{"compound": "amorphous In-Zn oxide (In:Zn = 1:3)", "system": "In atom (bonded to 6 O; 3.32 Å from the defect) at an O vacancy holding one H (charge -1; as H on metal; the missing O was bonded to 1 In and 3 Zn; nearest metals In at 1.7 Å, Zn at 1.9 Å, Zn at 2.0 Å, Zn at 2.2 Å and Zn at 3.1 Å)", "method": "HSE06 on r2SCAN geometries", "remark": "such values missed their lab check, which had only other elements; a learned potential made the glass; it may ionize in a larger cell; metals trap two of the electrons, and in HSE06 such forms are almost never as stable as charge +1", "¹¹⁵In NQCC (C_Q) [MHz]": 143}
{"compound": "dissociation of adsorbed Ni(C2H5)Cl into adsorbed Ni(C2H4)Cl and H on Ni(111)", "method": "harmonic transition-state theory on r2SCAN+rVV10//rev-vdW-DF2", "remark": "the same calculation in rev-vdW-DF2 missed its lab check on barriers", "decadic logarithm of the forward rate coefficient in s⁻¹ at 200 °C": 6.1, "decadic logarithm of the forward rate coefficient in s⁻¹ at 300 °C": 7.1, "decadic logarithm of the forward rate coefficient in s⁻¹ at 400 °C": 7.9, "log10 k_b (s⁻¹ per site, unit coverages) at 300 °C": 3.4}
{"compound": "adsorbate-free W(110)", "system": "C atom (bonded to 3 H and C; one of 2 alike) of intact adsorbed SiMe3(NEt2), θ = 0.88 nm⁻²", "method": "r2SCAN ΔSCF on r2SCAN+rVV10 geometries", "remark": "not checked against measurements; the hole is probably overscreened in this small cell; a charge-transfer final state, so the main line may lie higher", "core-level C 1s binding-energy shift (relative to C bonded to 3 H and C in gaseous SiMe3(NEt2), after adding the adsorbate-free surface's work function) [eV]": 0.17, "final-state (screening) part of the C 1s shift (relative to C bonded to 3 H and C in gaseous SiMe3(NEt2), after adding the adsorbate-free surface's work function) [eV]": -1.79}
{"compound": "baddeleyite (ZrO2)", "system": "substitutional Os impurity at the Zr site, charge +2, spin 1, about C1 symmetry, nucleus: O with 1 Os at 2.01 Å and 3 Zr at 2.21 to 2.35 Å, 2.01 Å from the atom with the most spin", "method": "r2SCAN on HSE06 geometries", "remark": "in a test radical the isotropic part was over 25% off the all-electron value", "isotropic part of the ¹⁷O hyperfine tensor [MHz]": -6.29, "axial component of the ¹⁷O hyperfine tensor, (A∥ − A_iso)/2 [MHz]": -4.15}
{"compound": "amorphous InGaZnO4 surface carrying 6.9 × 10¹⁴ OH/cm²", "system": "those unreacted O-H bonds that were held in place (3 per cell) around the step O-MoO2Cl* + H2O → O-MoO2(OH)* + HCl (earlier: MoO2Cl2 binds at O-H and loses Cl as HCl), A_cell = 1.2 nm²", "method": "finite-field PBEsol", "remark": "not checked against measurements; one small patch, and a learned potential made the glass; the product may have lower forms; each bond is taken as a local mode", "total infrared stretching intensity after the reaction step, polarised perpendicular to the surface [km/mol]": 43}
{"compound": "adsorbate-free Rh(111)", "system": "band of the bend of SiH bonded to Cl and two Rh (the higher in wavenumber of 2 such; one mode per cell) at the reacting site before the step SiH2Cl* → SiH2* + Cl* (earlier: SiH2Cl2 dissociates at its bond to Cl), A_cell = 1.0 nm²", "method": "r2SCAN+rVV10", "remark": "not checked against measurements", "infrared intensity per cell for polarization perpendicular to the surface [km/mol]": 9.5}
{"compound": "amorphous ternary oxide containing gallium and zinc in a mole ratio of 2 to 1", "system": "O atom (bonded to 3 Ga; 2.60 Å from the defect) at interstitial H (charge -1; as H on metal; nearest metals Zn at 1.7 Å, Ga at 1.7 Å, Ga at 3.2 Å, Ga at 3.3 Å and Ga at 3.4 Å)", "method": "HSE06 on r2SCAN geometries", "remark": "such values missed their lab check; a learned potential made the glass; usually not the lowest form at this charge; includes a lasting rearrangement of the glass", "electric quadrupole coupling constant C_Q of the O-17 nucleus [MHz]": 5.88}
{"compound": "beta-Si3N4 (0001) (clean surface)", "system": "C atom (bonded to N and 3 C) of intact adsorbed Ta(NtBu)(NEt2)3, θ = 0.67 nm⁻²", "method": "r2SCAN on r2SCAN+rVV10 geometries", "remark": "the surface is metastable, as it has a lower form", "Q_Bader of C (ground state) [e]": 0.47, "atoms-in-molecules (AIM) charge on C with the core vacancy present and its charge counted [e]": -0.66, "core-hole-induced increase in the adsorbate's Bader electron count (overestimates CT)": 0.14}
{"compound": "β-Ga2O3", "space_group": "C2/m", "system": "substitutional Te impurity at the O site, charge +1, spin 1/2, on the O site with 3 Ga at a mean 1.91 Å, about Cs symmetry, nucleus: O with 3 Ga at 1.85 to 1.94 Å, 3.26 Å from the atom with the most spin, mean of 2 alike", "method": "r2SCAN on HSE06 geometries", "remark": "this charge is never the stable one; in a test radical the isotropic part was over 25% off the all-electron value", "isotropic part of the ¹⁷O hyperfine tensor [MHz]": -18.1, "axial component of the ¹⁷O hyperfine tensor, (A∥ − A_iso)/2 [MHz]": -4.73}
{"compound": "aqueous cleavage of the Si-N bond of Si(SiH3)3-NHSiH3 (a cluster model of silicon-rich nitride) by acid hydrolysis with H3O⁺", "system": "microsolvated by 3 extra waters, 1 mol/L etchant, associative route", "method": "r2SCAN-D4/SMD//B3LYP-D4", "remark": "this method missed its lab check", "Gibbs free energy of the reactant complex relative to the separated reactants at 25 °C [kJ/mol]": 26.3, "Gibbs free energy of the intermediate (adduct) relative to the separated reactants at 25 °C [kJ/mol]": 39.5, "relative Gibbs energy of the post-reaction complex (25 °C, separated reactants as zero) [kJ/mol]": -20.3}
{"compound": "unpassivated InP(110) surface", "system": "etch step PF3(g) → F (on 1 In) + PF2 (on 1 P) (PF3 breaking its P-F bond), A = 1.47 nm² per surface cell", "method": "rev-vdW-DF2//r2SCAN+rVV10", "remark": "not checked against measurements; the saddle may be that of another motion", "activation barrier relative to the adsorbed state [eV]": 0.42, "apparent activation barrier relative to the separated reactants [eV]": 0.10, "reverse activation barrier, E_a,rev [eV]": 0.27, "effective barrier, defined as the largest rise from any state to a later state [eV]": 0.42}
{"compound": "SH/H-terminated Ge(100)-(2×1) (one of each per dimer, all SH on the same side of the dimer row)", "system": "band of the S-H stretch of weakly hydrogen-bonded SH bonded to Ge (one mode per cell) at the reacting site before the step S-H* + SiMe3(NMe2) → S-SiMe3* + HNMe2, A_cell = 1.3 nm²", "method": "PBEsol", "wave number (harmonic) [cm⁻¹]": 2477}
{"compound": "rutile GeO2", "system": "defect pair of a substitutional As impurity at the Ge site and a substitutional Ga impurity at the Ge site, charge 0, atom: Ga with 6 O at 1.92 to 1.97 Å, part of the defect", "method": "r2SCAN", "QTAIM atomic charge of Ga in the ground state [e]": 2.04}
{"compound": "O vacancy with 2 H atoms added near the interface between orthorhombic Hf0.5Zr0.5O2(100) and amorphous SiO2", "system": "at a depth of 1.8 Å in orthorhombic Hf0.5Zr0.5O2, measured from interface 1", "method": "HSE06", "remark": "one site in one model", "net magnetic moment (spin only) in charge state 0 [Bohr magnetons]": 0.00}
{"compound": "the reaction CH3CH(CH3)OH* → CH3CH(CH3)O* + H* on Ru(0001) precovered with 3.1 Me-amd per nm²", "system": "1.59 nm² cell, Me-amd: N,N'-dimethylacetamidinate", "method": "RPBE//rev-vdW-DF2", "E_a,app (from the gas-phase reactant) [eV]": 2.36}
{"compound": "clean GaN(000-1)-2×2 with Ga adatoms", "system": "neutral Sn atom on Ga's site, 1.05 nm² cell", "method": "HSE06-D3(BJ)//r2SCAN+rVV10", "remark": "r2SCAN+rVV10 missed its lab check; the polar slab has an unscreened field; the reference has a trapped carrier, so it depends on that one's depth", "segregation energy from the sixth atomic layer to an adatom site, negative if favourable [eV]": -0.95, "6th-to-2nd-layer segregation energy, negative when segregation is favoured [eV]": -0.58, "layer-6-to-layer-4 segregation energy, negative values favour segregation [eV]": -0.17}